Calculations on neutral Va_V in tetragonal Mg₄VO₅ [No. 87] with r²SCAN+U yield a vacancy-induced change in total magnetic moment of 1 μB.

Calculations on a neutral O vacancy in Ba2ZnReO6 [Fm-3m] with DFT (r2SCAN) yield a vacancy-induced change in total magnetic moment of 2 μB.

With DFT (r2SCAN), we obtain for neutral v_Zn in Heusler CuAuZn₂ a vacancy-induced change in total magnetic moment of 0.00 μB.

With DFT (r2SCAN), we obtain for neutral v_O in orthorhombic NiIrO₄ [No. 65] a vacancy-induced change in total magnetic moment of 1.89 μB.

With DFT (r2SCAN), we obtain for neutral v_Pt in monoclinic BaMg₃Pt₂ [No. 12] a vacancy-induced change in total magnetic moment of 0.00 μB.

Calculations on neutral v_N in orthorhombic magnesium germanium nitride with r²SCANh yield a vacancy-induced change in total magnetic moment of 1 μB.

Calculations on neutral v_Te in tetragonal Li₂SrSnTe₄ [No. 121] with r²SCAN+rVV10 yield a vacancy-induced change in total magnetic moment of 0.00 μB.

Calculations on neutral v_N in monoclinic Zr₄CN₃ [No. 12] with DFT (r2SCAN) yield a vacancy-induced change in total magnetic moment of 0.00 μB.

Calculations on a neutral Mn vacancy in rhodonite (MnSiO3) [P-1] with r²SCAN+U yield a vacancy-induced change in total magnetic moment of -5 μB.

With DFT (r2SCAN), we obtain for a neutral Se vacancy in CsAsSe3 [P21] a vacancy-induced change in total magnetic moment of 0.00 μB.

Calculations on a neutral Bi vacancy in SrZnBi2 [I4/mmm] with r²SCAN+rVV10 yield a vacancy-induced change in total magnetic moment of 0.00 μB.

With r²SCAN+rVV10, we obtain for neutral v_Te in hexagonal InTe (indium monotelluride) [No. 194] a vacancy-induced change in total magnetic moment of 0.00 μB.